* the reaction CH2CHC(C)O* → CHCHC(C)O* + H* on Ru(10-15): rev-vdW-DF2 (remark: this method missed its lab check) Ea from the adsorbed reactant 0.95 eV
* α-quartz SiO2 (space group P3221), interstitial Zn: r2SCAN with HSE06 band edges (remark: a lower state may be missing; the host's gap may be too narrow; the carriers probably lie mostly on the host's atoms) ε(0/2-) − Ev 6.97 eV, Ec − ε(0/2-) 0.82 eV
* the reaction CH2C* → CH2* + C* on Si-terminated TiSi(210) (axes b < c < a): harmonic transition-state theory on optB88-vdW//rev-vdW-DF2 (remark: the same calculation in rev-vdW-DF2 missed its lab check on barriers) log10 kf(200 °C) in s⁻¹ -6.2, log10 kf(300 °C) in s⁻¹ -2.8, log10 kf(400 °C) in s⁻¹ -0.5
* isolated Cu adatom on Ir(110): transition-state theory on RPBE with PBEsol's prefactor (remark: the same calculation in r2SCAN+rVV10 missed its lab check on barriers) jump rate per path along the easiest diffusion direction at 25 °C 1600 s⁻¹, jump rate per path along the easiest diffusion direction at 100 °C 120000 s⁻¹, jump rate per path along the easiest diffusion direction at 250 °C 1.5e+07 s⁻¹, jump rate per path along the easiest diffusion direction at 400 °C 2.3e+08 s⁻¹
* Ge vacancy near the pseudomorphic Si0.5Ge0.5/Si(001) interface, 0.7 angstroms inside the Si0.5Ge0.5 from interface 1, at a site with 1 Ge and 3 Si bonds: TASK (remark: one site in one model; a nearby site is lower; a lower state of another sort isn't counted; includes a wider rearrangement of the stack; the same calculation in HSE06 missed its lab check) effective U for charge state -1 -0.04 eV
* N_O point defect close to the interface of amorphous HfO2 on amorphous In3GaZn2O8, z = 6.4 Å into amorphous In3GaZn2O8, with z = 0 at interface 1: HISS (remark: one site in one model; a metastable level in HSE06; the glass itself may hold the carrier; the same calculation in HSE06 missed its lab check) (0/-1) charge transition level above the a-In3GaZn2O8 VBM 2.39 eV
* CH3CHCH2 adsorbed on Si-terminated C49-TiSi2(021) (axes a < c < b): rev-vdW-DF2 shortest C–Si bond length between adsorbate and surface 1.96 Å, longest C-H bond length in the adsorbate 1.12 Å, maximum C–C bond distance in the adsorbate 1.56 Å
* addition channel of the gas-phase MoO2F2 + HCl reaction leading to MoO(OH)ClF2: PW6B95-D3(BJ)//ωB97X-D3(BJ) (remark: not checked against measurements; part of the path wasn't followed, so the barrier may be higher) enthalpy of activation at 298 K (singlet pathway, from separated reactants) 53.3 kJ mol⁻¹
* gas-phase negative ion formation via e⁻ + Ta(SiCl3)Cl4 → Ta(SiCl3)Cl3 + Cl⁻: B2GP-PLYP-D3(BJ)//ωB97X-D3(BJ) (remark: not checked against measurements) thermochemical onset at 0 K 0.38 eV
* amorphous InGaO_x (In/Ga = 1/5), Ga atom (bonded to 5 O; 2.91 Å from the defect) at interstitial H (charge +1; as a hydroxyl; nearest metals Ga at 2.4 Å, Ga at 2.6 Å, In at 2.7 Å, Ga at 2.9 Å and Ga at 3.6 Å): DFT-r2SCAN (remark: such values missed their lab check; a learned potential made the glass) ⁷¹Ga C_Q -19.9 MHz, quadrupolar asymmetry parameter ηQ 0.51
* hydroxylated m-ZrO2(-111) surface (4.5 bridging OH/nm²), reaction Hf(OtBu)4 → Hf(OtBu)3* + OtBu* (Hf(OtBu)4 = tetrakis(tert-butoxo)hafnium), cell footprint 1.33 nm², gas pressure set to 10 Pa: transition-state theory on ωB97M-V//r2SCAN+rVV10 (remark: r2SCAN+rVV10 missed its lab check on sticking probabilities; a lower path may exist; crowded by its periodic images; includes a rearrangement of the surface; the product can fall back, so it assumes a further step that takes 1 s; the saddle may be that of another motion; with estimated vibrations) log10(r_net / s⁻¹) per site at 150 °C, competing reactions neglected -7.7, log10(r_net / s⁻¹) per site at 250 °C, competing reactions neglected -6.1, log10(r_net / s⁻¹) per site at 350 °C, competing reactions neglected -5.1, log10(r_net / s⁻¹) per site at 450 °C, competing reactions neglected -5.1
* zincblende aluminum phosphide, point defect Y_{Al}, neutral, defect concentration 1 × 10²⁰ cm⁻³: r2SCAN + T-matrix and Boltzmann transport (remark: this method missed its lab check) lattice thermal conductivity κL at 200 K 58.3 W/m-K, lattice thermal conductivity κL at 400 K 34.7 W/m-K, lattice thermal conductivity κL at 600 K 24.9 W/m-K